DFT results

TM run on KAgF4 (potassium tetrafluoroargentate) (I4/mcm), neutral potassium monovacancy, 24-atom simulation cell finished: calculated width of the largest electronic gap close to EF = 1.970 eV, calculated HOMO-LUMO gap = 0.000 eV
MACE-MPA-0 (machine-learned potential) run on Ni5Cu3Ru (Imm2) finished: volume per atom = 11.6 Å³ per atom
DFT (r2SCAN) run on GaIn2Rh4Ti (P4/mmm) finished: volume per atom = 15.3 Å³ per atom
HISS+SOC run on BaAlAsPO8 (P3m1) finished: calculated E_gap = 0.00 eV